{"formula": "Sn3Pb5Se8", "sg": "#166", "xc": "HSE06", "volume [Å³ per atom]": 28.6}
{"formula": "Rh3CuLi2S6", "sg": "#148", "xc": "r2SCAN", "volume [Å³ per atom]": 15.4}
{"formula": "AuCa2N", "sg": "#160", "xc": "r2SCAN+rVV10", "remark": "doubtful: it includes the strain energy of another functional's geometry", "formation energy [eV per atom]": -0.92}
{"formula": "TiAl4GeO10", "sg": "#38", "xc": "PBEsol", "volume [Å³ per atom]": 10.1}